DFT results

TASK run on V_O + 2 H near the a-SiO₂/a-InGaZnO₄ interface, z = 5.6 Å into amorphous SiO₂, with z = 0 at interface 2 (remark: one site in one model; the passivant doesn't stay bonded at the defect; includes a wider rearrangement of the stack; an unsure charge correction; its depth differs with its charge; the same calculation in HSE06 missed its lab check) finished: +4/0 trap level above the valence band edge of amorphous InGaZnO₄ = 1.46 eV